Relaxed structures from a DFT study of C on Si's site near the interface of SiO2 on Si3N4

They can include metastable forms and reference structures, such as a clean host or a free molecule. Learned potentials proposed many of the starting structures, and made any amorphous part.

A periodic cell (CH11N81O75Si96, charge +1, net moment 1 μB), relaxed in r2SCAN:
264
Lattice="11.3 0 0 0 11.3 0 0.0291 0.0511 25.4063" pbc="T T T"
O 6.289 10.091 0.141
Si 6.828 8.561 0.232
N 1.853 6.395 0.331
Si 3.185 9.681 0.306
O 10.449 10.524 0.302
O 8.951 5.864 0.39
N 10.716 7.795 0.392
Si 9.626 2.24 0.664
N 1.642 9.2 0.85
O 4.955 5.896 0.862
N 4.15 8.323 0.851
O 11.042 2.964 0.995
Si 1.137 2.064 1.08
Si 6.095 4.773 1.074
N 3.744 11.104 1.083
N 8.262 3.057 1.231
Si 5.477 10.866 1.265
Si 3.44 3.882 1.367
Si 10.001 6.574 1.39
N 6.224 1.006 1.575
O 2.534 2.579 1.731
N 5.051 3.482 1.683
N 9.249 0.85 1.814
N 6.613 7.932 1.845
Si 10.608 11.094 1.838
Si 7.738 1.552 2.015
N 11.207 5.493 1.992
Si 1.534 6.115 1.964
N 0.652 0.875 2.194
N 2.72 4.986 2.412
N 7.087 5.236 2.433
Si 5.009 8.384 2.389
Si 1.283 9.16 2.551
Si 5.483 2.122 2.689
Si 8.011 3.838 2.742
N 10.963 9.753 2.837
N 5.186 10.027 2.802
Si 7.385 6.875 2.933
N 9.137 7.047 2.919
H 10.247 9.036 2.903
Si 3.732 10.99 2.876
N 1.467 7.522 3.073
N 7.054 2.504 3.368
Si 10.963 4.607 3.435
H 3.676 6.797 3.475
N 2.354 10.158 3.496
N 4.281 1.242 3.624
N 9.45 3.856 3.696
N 4.413 7.446 3.717
Si 0.681 1.677 3.821
N 0.847 3.416 3.762
H 9.663 1.516 3.85
Si 2.354 4.229 3.893
N 10.434 1.287 4.455
N 11.161 5.979 4.646
Si 9.675 6.727 4.553
N 6.853 7.216 4.611
Si 1.346 6.912 4.727
N 2.402 5.652 4.779
N 1.928 1.119 4.898
N 3.406 3.499 5.021
Si 3.501 1.834 5.104
Si 1.871 10.687 5.084
H 7.369 2.371 5.191
Si 5.239 7.138 5.186
N 8.527 5.503 5.283
Si 9.022 3.876 5.394
N 0.309 10.373 5.67
Si 10.264 0.278 5.768
N 8.017 2.637 5.944
N 9.26 7.77 5.868
Si 3.292 4.959 5.997
Si 7.805 6.822 6.002
N 4.857 5.624 6.057
N 1.835 7.7 6.214
N 3.066 10.126 6.222
H 10.899 4.876 6.272
N 8.896 10.664 6.275
H 5.54 10.646 6.428
N 5.071 8.243 6.55
N 10.187 4.219 6.594
N 4.159 1.51 6.681
Si 3.349 8.509 6.786
Si 9.288 9.082 6.92
Si 4.268 11.11 6.971
N 10.727 0.848 7.284
N 2.254 5.167 7.394
Si 0.352 10.63 7.372
Si 5.777 5.243 7.477
N 6.993 6.532 7.45
Si 7.429 2.457 7.552
N 6.039 3.518 7.658
Si 1.808 6.798 7.748
N 7.688 9.144 7.763
Si 7.962 10.886 7.761
N 6.771 0.849 7.922
Si 6.316 8.124 7.887
N 10.745 9.289 7.961
N 1.615 0.208 8.147
Si 4.636 2.528 8.09
N 0.533 3.171 8.243
Si 10.205 3.799 8.254
N 3.161 7.682 8.317
Si 0.503 1.488 8.397
N 8.895 2.713 8.493
Si 1.925 4.065 8.646
N 4.194 10.827 8.698
N 3.219 3.065 8.876
N 4.88 5.523 8.883
N 0.568 6.957 8.949
Si 5.635 0.358 9.248
N 8.864 11.175 9.194
Si 0.222 8.611 9.316
Si 2.575 10.963 9.445
Si 4.273 7.008 9.46
N 5.595 8.139 9.484
Si 9.379 1.475 9.604
N 10.17 4.894 9.556
N 5.064 1.85 9.709
H 5.238 4.969 9.654
N 1.674 9.544 9.874
N 11.072 1.298 9.964
H 9.307 4.904 10.082
N 1.654 4.807 10.179
Si 0.211 5.75 10.21
N 6.452 10.641 10.298
Si 3.539 2.293 10.429
N 2.389 0.99 10.674
Si 8.033 11.181 10.69
N 10.874 8.696 10.896
Si 5.839 9.141 10.866
N 8.412 1.588 10.992
N 3.809 6.498 11.04
H 8.759 7.071 11.044
Si 0.625 0.871 11.384
Si 2.883 5.019 11.366
Si 1.146 9.219 11.48
N 3.646 3.482 11.708
N 11.124 6.258 11.838
Si 9.935 7.559 11.778
O 7.016 8.752 11.945
N 4.432 9.188 11.917
N 8.681 10.763 12.243
Si 3.728 7.648 12.327
N 0.922 10.686 12.283
N 1.998 8.013 12.405
Si 9.057 1.178 12.51
N 10.76 1.608 12.596
O 2.182 5.411 12.788
O 5.592 4.764 12.897
Si 1.108 6.616 12.947
Si 7.408 9.952 13.022
N 6.06 11.079 13.037
Si 4.524 3.559 13.25
N 9.595 8.184 13.331
Si 4.582 10.26 13.331
H 10.175 8.993 13.535
O 3.235 11.148 13.531
O 5.403 2.264 13.59
O 8.024 1.637 13.697
N 4.631 7.062 13.747
Si 1.675 10.759 13.815
Si 5.999 5.982 13.891
O 7.441 6.782 13.872
Si 6.484 1.155 13.976
Si 0.102 1.905 14.136
O 1.213 3.068 14.15
O 0.795 6.887 14.523
Si 8.392 7.961 14.531
O 0.874 0.568 14.636
O 3.599 3.777 14.606
O 1.502 9.426 14.677
N 7.544 9.46 14.668
N 4.821 9.554 14.91
O 10.256 2.236 15.202
Si 4.493 7.921 15.248
O 6.202 5.167 15.286
Si 2.244 3.301 15.397
O 6.354 0.54 15.487
Si 1.503 8.023 15.467
Si 6.255 10.199 15.662
O 3.023 7.618 15.829
O 9.094 7.777 15.969
O 2.439 1.885 16.22
O 5.618 7.396 16.319
O 1.496 4.362 16.42
Si 6.32 5.961 16.689
Si 10.238 2.015 16.801
O 10.486 5.802 16.813
O 0.793 8.256 16.887
O 8.758 1.526 17.155
Si 9.283 6.792 17.235
O 0.095 0.997 17.253
O 7.805 6.097 17.328
O 6.127 9.967 17.272
Si 1.7 0.923 17.357
Si 0.196 4.676 17.386
O 1.962 10.598 17.459
O 10.554 3.385 17.563
O 5.447 5.087 17.685
Si 1.198 9.29 18.089
Si 7.989 1.784 18.544
O 4.698 2.801 18.463
O 7.301 3.252 18.56
O 6.847 0.703 18.724
O 2.263 1.599 18.72
Si 5.834 3.924 18.725
O 9.652 7.515 18.652
O 11.068 9.729 18.723
Si 5.83 10.782 18.655
O 4.374 0.172 18.806
O 0.622 5.122 18.864
Si 3.813 1.65 19.18
O 2.092 8.464 19.184
Si 9.976 8.845 19.54
O 9.072 1.518 19.709
O 8.562 9.569 19.822
O 6.042 9.868 19.983
O 5.848 4.725 20.124
O 3.869 6.623 20.09
Si 2.532 7.499 20.429
Si 0.742 5.015 20.469
O 3.849 2.093 20.733
O 1.802 3.825 20.751
O 1.346 6.472 20.883
Si 7.381 9.881 20.903
Si 4.87 5.686 20.979
O 10.639 8.711 21.03
Si 9.041 0.999 21.24
O 10.633 4.634 21.245
O 7.716 0.067 21.521
Si 3.135 3.316 21.512
O 10.291 11.334 21.584
O 2.932 8.435 21.708
O 4.025 4.618 21.836
O 5.754 6.622 21.936
O 9.138 2.394 22.06
O 7.246 8.783 22.095
Si 10.862 9.919 22.115
O 1.137 10.223 22.371
Si 10.093 3.65 22.454
O 2.759 2.699 22.933
Si 6.754 7.439 22.882
Si 2.204 9.154 22.944
O 0.117 3.027 23.103
O 8.038 6.532 23.303
O 10.122 9.415 23.466
O 9.265 4.364 23.66
Si 1.536 3.23 23.805
O 1.274 8.091 23.752
O 1.596 4.952 23.919
O 3.51 6.367 24.14
O 3.228 9.758 24.067
Si 8.279 5.38 24.424
N 6.004 7.729 24.408
H 9.602 1.796 24.698
C 2.523 5.551 24.763
O 1.539 2.051 24.938
O 6.868 4.773 25.01
Si 9.932 9.196 25.046
Si 4.607 7.092 25.174
O 3.178 4.41 25.262
Si 1.08 7.904 25.328
O 8.409 8.788 25.318

A periodic cell (CH11N81O75Si96, charge +1, net moment 1 μB), relaxed in r2SCAN:
264
Lattice="11.3 0 0 0 11.3 0 0.0291 0.0511 25.4063" pbc="T T T"
O 6.262 10.114 0.134
N 1.825 6.649 0.223
Si 6.815 8.591 0.2
Si 3.176 9.757 0.315
O 8.875 5.941 0.391
N 10.637 7.898 0.385
O 10.374 10.563 0.376
Si 9.64 2.156 0.683
O 4.802 5.823 0.672
O 11.129 2.766 0.926
N 4.129 8.377 0.854
N 1.61 9.376 0.881
Si 5.973 4.754 0.999
Si 1.13 1.753 1.135
Si 3.261 3.65 1.135
N 3.761 11.139 1.116
N 8.309 3.045 1.216
Si 5.484 10.886 1.282
Si 9.966 6.622 1.356
N 4.926 3.437 1.537
N 6.219 1.029 1.562
O 2.478 2.373 1.803
Si 1.526 6.116 1.795
N 6.591 7.932 1.8
N 9.2 0.827 1.922
N 11.188 5.512 1.88
Si 10.518 11.029 1.95
Si 7.712 1.585 2.036
N 2.632 4.875 2.153
N 0.567 0.757 2.355
N 6.985 5.237 2.354
Si 5.011 8.415 2.379
Si 5.426 2.153 2.631
Si 1.282 9.187 2.573
Si 7.974 3.88 2.676
N 5.209 10.042 2.817
Si 7.348 6.857 2.886
N 9.101 7.029 2.894
H 10.25 8.908 2.926
N 10.921 9.666 2.894
Si 3.748 10.992 2.904
N 1.493 7.51 2.961
N 6.983 2.586 3.32
Si 10.952 4.63 3.349
H 3.622 6.874 3.46
N 2.367 10.153 3.527
N 4.289 1.237 3.622
N 9.422 3.906 3.627
N 0.822 3.434 3.712
Si 2.365 4.21 3.718
N 4.416 7.458 3.681
H 9.651 1.474 3.844
Si 0.64 1.707 3.878
N 10.381 1.399 4.54
Si 9.666 6.726 4.529
N 2.438 5.647 4.599
N 11.163 5.998 4.564
Si 1.363 6.899 4.617
N 6.842 7.192 4.57
N 1.915 1.145 4.915
N 3.408 3.504 4.894
Si 3.497 1.849 5.076
Si 1.857 10.713 5.095
H 7.307 2.424 5.174
Si 5.231 7.134 5.153
Si 9.023 3.864 5.337
N 8.538 5.5 5.273
N 0.289 10.409 5.665
Si 10.239 0.308 5.791
N 9.243 7.776 5.84
N 7.982 2.662 5.909
Si 3.268 4.954 5.873
N 4.829 5.623 6.009
Si 7.791 6.818 5.971
N 1.86 7.672 6.119
H 10.934 4.822 6.216
N 3.045 10.139 6.229
N 8.88 10.674 6.268
H 5.517 10.663 6.412
N 10.197 4.197 6.539
N 5.067 8.249 6.508
N 4.145 1.534 6.661
Si 3.345 8.509 6.738
Si 9.276 9.086 6.898
Si 4.249 11.131 6.964
N 10.706 0.852 7.311
N 2.226 5.148 7.285
Si 5.743 5.248 7.437
N 6.965 6.533 7.412
Si 0.337 10.641 7.372
Si 7.417 2.47 7.525
N 6.025 3.53 7.636
Si 1.8 6.786 7.668
N 7.676 9.144 7.746
Si 7.947 10.888 7.754
N 6.762 0.859 7.909
Si 6.3 8.129 7.857
N 10.739 9.287 7.938
N 1.606 0.214 8.142
Si 4.629 2.54 8.074
N 0.531 3.174 8.214
Si 10.202 3.8 8.21
N 3.143 7.673 8.261
Si 0.502 1.496 8.404
N 8.887 2.719 8.462
Si 1.927 4.075 8.586
N 4.187 10.844 8.689
N 4.846 5.533 8.844
N 3.211 3.073 8.855
N 0.567 6.954 8.888
Si 5.629 0.371 9.238
N 8.856 11.175 9.182
Si 0.227 8.602 9.285
Si 4.25 7.019 9.428
Si 2.569 10.966 9.435
N 10.17 4.901 9.509
N 5.575 8.149 9.455
Si 9.373 1.478 9.579
H 5.219 4.984 9.612
N 5.056 1.864 9.695
N 1.678 9.538 9.855
N 11.065 1.312 9.965
H 9.306 4.914 10.035
N 1.668 4.83 10.12
Si 0.214 5.755 10.163
N 6.445 10.647 10.285
Si 3.526 2.3 10.411
N 2.38 0.993 10.664
Si 8.027 11.188 10.68
Si 5.839 9.141 10.849
N 10.874 8.684 10.866
N 8.41 1.596 10.97
N 3.809 6.504 11.018
H 8.757 7.059 11.013
Si 2.88 5.024 11.332
Si 0.615 0.875 11.385
Si 1.142 9.214 11.458
N 3.627 3.483 11.694
Si 9.933 7.546 11.748
N 11.129 6.252 11.8
O 7.026 8.753 11.923
N 4.441 9.181 11.912
N 8.68 10.775 12.232
Si 3.73 7.646 12.317
N 0.914 10.679 12.267
N 1.996 8.011 12.389
Si 9.047 1.194 12.494
N 10.755 1.609 12.604
O 2.174 5.403 12.755
O 5.557 4.745 12.935
Si 1.106 6.612 12.924
Si 7.419 9.945 13.012
N 6.068 11.071 13.029
Si 4.478 3.541 13.257
N 9.586 8.162 13.304
Si 4.596 10.251 13.329
H 10.171 8.966 13.516
O 3.238 11.12 13.513
O 5.354 2.24 13.588
O 7.994 1.674 13.654
N 4.628 7.069 13.747
Si 1.678 10.74 13.797
Si 5.977 5.968 13.917
O 7.429 6.755 13.889
Si 6.472 1.159 13.957
Si 0.064 1.871 14.167
O 1.091 3.106 14.277
O 0.803 6.874 14.507
Si 8.397 7.937 14.524
O 0.916 0.571 14.619
O 3.536 3.741 14.604
O 1.482 9.415 14.67
N 7.56 9.446 14.66
N 4.841 9.568 14.92
O 10.169 2.037 15.222
Si 4.501 7.936 15.248
O 6.155 5.173 15.33
O 6.384 0.545 15.472
Si 2.208 3.292 15.459
Si 1.504 8.011 15.46
Si 6.287 10.206 15.667
O 3.031 7.628 15.821
O 9.13 7.739 15.948
O 2.42 1.866 16.26
O 5.631 7.429 16.325
O 1.537 4.365 16.521
Si 6.312 5.99 16.718
Si 10.221 1.933 16.831
O 10.527 5.804 16.901
O 0.812 8.231 16.893
Si 9.298 6.789 17.249
O 0.1 0.949 17.302
O 8.772 1.464 17.304
O 7.812 6.106 17.326
O 6.208 10.01 17.289
Si 1.706 0.885 17.397
O 10.535 3.355 17.479
Si 0.2 4.635 17.454
O 1.986 10.561 17.486
O 5.428 5.18 17.762
Si 1.232 9.243 18.11
O 4.653 2.813 18.382
O 7.247 3.303 18.507
Si 7.963 1.858 18.637
Si 5.77 3.938 18.722
O 9.639 7.523 18.667
Si 5.874 10.803 18.68
O 4.402 0.167 18.765
O 6.851 0.75 18.846
O 2.269 1.558 18.762
O 11.109 9.692 18.752
O 0.561 4.946 18.983
Si 3.837 1.642 19.153
O 2.123 8.397 19.201
Si 9.998 8.834 19.568
O 8.595 9.58 19.846
O 8.967 1.769 19.894
O 6.08 9.899 20.02
O 5.736 4.606 20.187
O 3.807 6.502 20.246
Si 2.5 7.451 20.488
Si 0.789 4.924 20.581
O 3.96 2.075 20.703
O 1.901 3.778 20.84
O 1.29 6.442 20.89
Si 7.425 9.886 20.939
Si 4.822 5.563 21.114
O 10.665 8.692 21.063
Si 9.105 1.03 21.322
O 10.36 11.321 21.382
O 10.77 4.498 21.464
O 7.803 0.049 21.607
Si 3.188 3.178 21.601
O 2.876 8.428 21.748
O 5.754 6.539 21.983
O 4.066 4.468 22.05
O 7.264 8.731 22.081
Si 10.903 9.97 22.065
O 9.441 2.256 22.332
O 1.176 10.335 22.29
Si 10.319 3.57 22.735
O 2.771 2.3 22.882
Si 6.771 7.394 22.879
Si 2.2 9.27 22.937
O 8.039 6.455 23.288
O 10.12 9.613 23.448
O 0.369 3.146 23.526
O 1.61 5.595 23.599
O 9.348 4.314 23.813
O 1.165 8.347 23.789
O 3.5 6.686 24.03
Si 1.8 2.673 24.082
O 3.232 9.841 24.072
Si 8.277 5.338 24.445
C 2.281 6.212 24.365
N 6.018 7.745 24.394
H 9.534 1.656 24.748
O 1.529 1.364 25.031
O 2.698 3.705 25.035
O 6.849 4.729 24.991
Si 9.872 9.295 25.007
Si 4.602 7.188 25.159
O 8.362 8.848 25.201
Si 0.984 8.144 25.367

A periodic cell (CH11N81O75Si96, charge -1, net moment 1 μB), relaxed in r2SCAN:
264
Lattice="11.3 0 0 0 11.3 0 0.0291 0.0511 25.4063" pbc="T T T"
O 6.324 10.274 0.145
Si 6.883 8.733 0.243
Si 3.115 9.859 0.297
O 8.95 5.944 0.375
O 10.431 10.675 0.393
O 1.819 6.728 0.463
N 10.686 7.939 0.452
O 4.882 6.168 0.642
Si 9.519 2.214 0.685
N 4.174 8.585 0.842
O 10.962 2.837 0.946
N 1.61 9.383 0.906
Si 3.186 3.841 0.976
Si 5.923 4.969 0.999
Si 1.135 2.026 1.051
Si 5.504 11.071 1.23
N 3.755 11.245 1.156
N 8.241 3.149 1.257
Si 9.966 6.686 1.388
N 6.162 1.216 1.575
N 4.886 3.652 1.555
O 2.598 2.442 1.762
N 9.12 0.886 1.924
Si 1.494 6.226 1.937
N 6.607 8.128 1.866
Si 10.543 11.198 1.949
N 11.18 5.591 1.951
Si 7.671 1.716 2.104
N 2.616 4.978 2.172
N 0.594 0.947 2.307
Si 4.991 8.508 2.345
N 6.974 5.399 2.353
Si 5.372 2.375 2.628
Si 1.251 9.28 2.591
Si 7.943 4.022 2.711
N 5.105 10.209 2.723
Si 7.339 7.001 2.928
N 9.095 7.142 2.894
N 10.925 9.83 2.911
Si 3.67 11.211 2.934
H 10.231 9.091 2.962
N 1.452 7.626 3.092
N 6.928 2.735 3.368
Si 10.941 4.663 3.383
H 3.44 7.27 3.517
N 2.354 10.276 3.527
N 4.287 1.376 3.654
N 0.845 3.496 3.715
N 9.42 3.938 3.651
Si 2.381 4.287 3.711
N 4.37 7.625 3.689
Si 0.651 1.777 3.85
H 9.639 1.732 3.982
N 10.415 1.41 4.536
Si 9.61 6.743 4.523
N 2.4 5.719 4.631
N 11.119 6.033 4.615
N 6.781 7.426 4.576
Si 1.297 6.949 4.7
N 1.913 1.216 4.941
N 3.409 3.59 4.923
Si 3.48 1.942 5.11
N 8.391 5.578 5.118
Si 5.198 7.267 5.148
Si 1.847 10.788 5.115
H 7.293 2.548 5.188
Si 8.986 4.025 5.382
N 0.289 10.451 5.685
Si 10.243 0.354 5.799
N 9.222 7.804 5.845
N 7.991 2.74 5.919
Si 3.257 5.034 5.883
Si 7.74 6.871 5.914
N 4.816 5.72 6.001
N 1.828 7.715 6.198
N 3.029 10.181 6.242
H 10.869 4.914 6.279
N 8.883 10.71 6.277
H 5.51 10.735 6.371
N 10.161 4.251 6.576
N 5.028 8.326 6.558
N 4.135 1.585 6.684
Si 3.314 8.558 6.796
Si 9.255 9.105 6.891
Si 4.246 11.176 6.952
N 10.694 0.869 7.344
N 2.24 5.183 7.322
Si 5.743 5.304 7.408
N 6.957 6.585 7.393
Si 0.319 10.662 7.389
Si 7.434 2.516 7.521
N 6.028 3.576 7.637
Si 1.8 6.806 7.718
N 7.66 9.189 7.753
Si 7.951 10.923 7.754
N 6.765 0.893 7.911
Si 6.29 8.166 7.854
N 10.724 9.305 7.955
Si 4.646 2.584 8.085
N 1.601 0.226 8.155
Si 10.225 3.803 8.186
N 0.563 3.174 8.252
N 3.133 7.703 8.318
Si 0.506 1.514 8.421
N 8.892 2.732 8.486
Si 1.934 4.084 8.599
N 4.196 10.868 8.682
N 4.859 5.564 8.834
N 3.237 3.111 8.883
N 0.557 6.966 8.926
Si 5.639 0.394 9.233
N 8.845 11.196 9.198
Si 0.217 8.618 9.293
Si 4.263 7.034 9.44
Si 2.576 10.979 9.431
N 10.196 4.869 9.538
N 5.582 8.169 9.471
Si 9.377 1.495 9.592
H 5.242 5.002 9.587
N 5.074 1.885 9.704
N 1.68 9.554 9.862
N 11.065 1.3 9.986
H 9.322 4.892 10.043
N 1.686 4.848 10.14
Si 0.217 5.746 10.177
N 6.434 10.675 10.311
Si 3.542 2.31 10.413
N 2.397 1 10.672
Si 8.024 11.205 10.69
N 10.887 8.697 10.888
Si 5.847 9.155 10.854
N 8.42 1.606 11
N 3.843 6.495 11.034
H 8.773 7.07 11.031
Si 2.9 5.023 11.339
Si 0.632 0.871 11.384
Si 1.163 9.214 11.461
N 3.646 3.48 11.711
N 11.136 6.251 11.817
Si 9.955 7.551 11.76
O 7.039 8.753 11.923
N 4.458 9.169 11.937
N 8.69 10.769 12.238
Si 3.751 7.629 12.327
N 0.948 10.678 12.277
N 2.016 8.002 12.392
Si 9.066 1.182 12.509
N 10.771 1.595 12.617
O 2.196 5.402 12.768
O 5.604 4.73 12.905
Si 1.121 6.605 12.922
Si 7.444 9.928 13.021
N 6.086 11.045 13.066
Si 4.521 3.534 13.25
N 9.615 8.168 13.32
Si 4.614 10.22 13.356
H 10.189 8.981 13.523
O 5.397 2.231 13.594
O 3.266 11.104 13.558
O 8.027 1.635 13.7
O 7.464 6.76 13.85
N 4.656 7.032 13.755
Si 1.698 10.727 13.806
Si 6.025 5.952 13.887
Si 6.495 1.134 13.984
Si 0.11 1.864 14.159
O 1.199 3.048 14.213
O 0.807 6.858 14.504
Si 8.43 7.916 14.533
O 0.906 0.535 14.633
O 3.601 3.742 14.615
O 1.51 9.395 14.667
N 7.592 9.424 14.673
N 4.868 9.507 14.936
O 10.255 2.131 15.234
O 6.261 5.133 15.273
Si 4.52 7.872 15.268
Si 2.268 3.241 15.436
O 6.384 0.513 15.498
Si 1.513 7.99 15.453
Si 6.306 10.167 15.669
O 3.034 7.588 15.815
O 9.143 7.659 15.956
O 2.497 1.803 16.21
O 5.609 7.307 16.36
O 1.541 4.277 16.502
Si 6.344 5.874 16.708
Si 10.285 1.906 16.833
O 10.547 5.723 16.935
O 0.802 8.214 16.869
O 8.822 1.403 17.226
O 0.17 0.906 17.254
Si 9.322 6.726 17.276
O 6.218 9.929 17.278
Si 1.777 0.829 17.364
O 7.828 6.047 17.355
Si 0.243 4.567 17.488
O 2.039 10.502 17.492
O 10.578 3.286 17.579
O 5.497 4.904 17.643
Si 1.288 9.167 18.116
Si 8.068 1.72 18.617
O 7.386 3.187 18.597
O 2.335 1.549 18.698
O 9.695 7.469 18.676
Si 5.905 10.732 18.669
O 4.441 0.11 18.768
O 6.906 0.661 18.784
O 4.773 2.774 18.814
Si 5.942 3.896 18.825
O 11.191 9.624 18.799
O 0.68 4.885 18.993
O 2.184 8.229 19.108
Si 3.844 1.53 19.288
Si 10.057 8.778 19.603
O 9.147 1.481 19.783
O 8.646 9.542 19.776
O 6.123 9.822 19.989
O 6.102 4.887 20.086
O 3.867 6.368 20.232
Si 2.581 7.363 20.468
Si 0.821 4.871 20.611
O 3.689 1.705 20.876
O 1.355 6.372 20.929
Si 7.482 9.802 20.89
O 1.898 3.722 20.974
Si 4.971 5.509 21.079
O 10.652 8.633 21.107
Si 9.187 0.893 21.298
O 10.727 4.49 21.406
O 10.479 11.267 21.538
O 2.963 8.416 21.601
O 7.859 11.252 21.564
Si 3.191 3.037 21.664
O 4.384 4.11 21.656
O 7.319 8.638 21.994
O 5.731 6.479 22.118
O 9.247 2.261 22.171
Si 11.056 9.858 22.162
O 1.323 10.052 22.354
Si 10.171 3.522 22.621
Si 6.806 7.391 22.914
O 2.798 2.43 23.107
Si 2.457 8.932 23.083
O 0.197 2.9 23.285
O 8.091 6.464 23.283
O 10.174 9.562 23.509
N 3.438 5.191 23.692
O 9.287 4.281 23.759
O 1.165 8.173 23.822
O 3.562 7.741 23.854
Si 1.527 2.506 24.065
O 3.12 10.119 24.11
N 6.17 7.886 24.421
Si 8.285 5.358 24.458
H 9.366 1.723 24.748
C 3.6 4.703 24.727
O 1.331 1.211 25.042
O 6.834 4.835 25.009
Si 4.594 7.486 25.019
Si 9.966 9.362 25.087
O 1.755 3.535 25.337
Si 1.037 8.083 25.396
O 8.45 8.99 25.377
